Simulation summary

Calculations on L12 Pd₃Sn (Pm-3m, No. 221) ((111) plane strained biaxially by +0.75%) with PBEsol yield an E(ε) − E(0) of 1.630 meV/atom and a mean in-plane stress σ∥ (positive = tensile) of 2.198 GPa.
With LDA, we obtain for SnPb2O4 (P1) (+4.5% biaxial strain in the (001) plane, other dimensions held) an E(ε) − E(0) of 26.40 meV/atom and a mean in-plane stress σ∥ (positive = tensile) of 5.168 GPa.
With MACE-MPA-0+D3(BJ) (machine-learned potential), we obtain for Mg₂CdZnO₄ (P4mm, No. 99) ((001) plane strained biaxially by -3%) an E(ε) − E(0) of 7.754 meV/atom and a mean in-plane stress σ∥ (positive = tensile) of -2.932 GPa.
Calculations on Cu₂ZnCdV₂O₈ (C2/m, No. 12) ((001) plane strained biaxially by +4.5%) with r2SCAN yield an E(ε) − E(0) of 25.15 meV/atom and a mean in-plane stress σ∥ (positive = tensile) of 7.230 GPa.